Calculated properties

At the r2SCAN meta-GGA level, Ba5Bi2OS (P4/mmm) shows a CBM effective mass of 0.26 m_e.
According to r2SCAN meta-GGA, A15 AlMo₃ (+1.5% biaxial strain in the (111) plane) has a unit cell dimension a of 4.980 angstrom, a crystallographic density Dx of 8.471 g/cm3, a mean nearest-neighbor separation of 2.559 angstrom, a shortest Mo–neighbor distance in the first coordination shell of 2.490 angstrom, a longest Mo bond length in the first coordination shell of 3.085 angstrom and a (111) out-of-plane strain of -1.240 %. Experiment gives unstrained AlMo3 (A15, Pm-3n) a = 4.95 Å. Experiment gives unstrained AlMo3 (Pm-3n) a density of 8.619 g/cm³ (X-ray).
According to DFT (PBEsol), Na₃LaSe₃ (R3̄) has a formation energy of -1.37 eV atom⁻¹.
According to PET-OMAD-S (machine-learned potential), In₄KRb₃As₄H₄ (R3m) has a wavenumber of the lowest-lying optical phonon at the Brillouin zone centre (negative if imaginary) of 39.79 1/cm.
According to DFT (PBEsol), SiAs₂O₇ (P6₃/m) has a calculated direct gap Eg,dir of 3.126 eV.
At the r²SCAN+D3(BJ) level, PtTaS2Se2 (C2/m) (on the lattice of HfTaS2Se2) shows a calculated Eg of 0.00 eV.
At the MACE-MPA-0 (machine-learned potential) level, Ti₂TaNbO₈ (C222) (remark: without LO-TO splitting) shows a highest-frequency Γ mode without LO–TO splitting of 654 1/cm.
According to BLYP+SOC, Sc5Co4Si (P4/mmm) has a net magnetization of 0.15 μB/atom.
According to DFT (PBEsol), Au6InAl (P4/mmm) has a wavenumber of the lowest-lying optical phonon at the Brillouin zone centre (negative if imaginary) of 41.71 1/cm.
According to PET-OMat-S (machine-learned potential), Mg3Pt2Cd2 (R-3m) has an elastic modulus C44 of 18.23 GPa, a Voigt-Reuss-Hill Poisson ratio ν_VRH of 0.414, a longitudinal sound velocity vl (polycrystalline) of 3.426 km/s, a transverse elastic wave velocity in the polycrystal of 1.315 km/s and a Debye temperature ΘD from the average sound velocity of 164.7 K.
At the HSE06 hybrid DFT level, Ru2As2TeSe (P-1) (on the lattice of Fe2As2TeSe) shows a calculated Eg of 1.72 eV.
At the PET-OMat-S+D3(BJ) (machine-learned potential) level, Zn₃Cd₃S₂Te₄ (Pm) shows a cell volume per atom of 28.1 A^3/atom.
According to r2SCAN meta-GGA, Al₅Ru₂Ti (P2/m) (on the lattice of TiNi2Al5) has a mean nearest-neighbor separation of 2.672 angstrom and a mean distance d_avg of the 12 nearest atoms from the Ru site of 2.707 angstrom.
According to DFT (PBEsol), AlInB₂P₄ (I4̄2m) has a CBM effective mass of 0.48 m_e.
According to HSE06 hybrid DFT, MoKCsBr₆ (F4̄3m) has a calculated Eg of 0.00 eV.
According to HISS, Co₃Fe (P4/mmm) (on the lattice of FeRu3) has a net magnetization of 1.26 μB/atom.
At the DFT (PBEsol) level, a two-dimensional (2D) nanosheet of Cd₂SSe shows a wavenumber of the lowest-lying optical phonon at the Brillouin zone centre (negative if imaginary) of 53.85 1/cm.
According to DFT (PBEsol), Eu₂O₂Se (P3̄m1) (+4.5% uniaxial strain along [11-20], other dimensions held) has a density of states within about 0.2 eV of the Fermi energy of 1.992 states/eV per atom, a spin polarization near EF of 98.33 %, a maximum atom-resolved spin moment of 6.129 Bohr magnetons, an E_strained − E_unstrained of 15.48 meV per atom and a uniaxial normal stress (compression negative) of 6.010 GPa.
At the DFT (PBEsol) level, Si₂BGe (C2/m) (on the lattice of Si2CGe) shows an average vF of 8.133 10⁵ m/s.
At the DFT-LDA level, Al₃Co₂Nb (P4/mmm) shows a density of states within about 0.2 eV of the Fermi energy of 0.555 states/eV per atom.
At the PET-OMat-S (machine-learned potential) level, CoNi4Ru2Ge4 (P3m1) shows a wavenumber of the lowest-lying optical phonon at the Brillouin zone centre (negative if imaginary) of 47.48 1/cm.
At the EAM (force field) level, Ag₃Cu₂Pd₂ (Cm) (+3% biaxial strain in the (010) plane, other dimensions held) shows an E_strained − E_unstrained of 20.91 meV per atom and a direction-averaged in-plane stress σip (positive for tension) of 6.750 GPa.
According to DFT (PBEsol), ilmenite-type ZnSnO3 (R-3) (-3% uniaxial strain along [0001], other dimensions held) has a CBM effective mass of 0.20 m_e.
At the r2SCAN meta-GGA level, Pt₃Nb (Pm3̄m) (on the lattice of NbIr3) shows a mean nearest-neighbor separation of 2.757 angstrom and a mean distance d_avg of the 12 nearest atoms from the Pt site of 2.757 angstrom.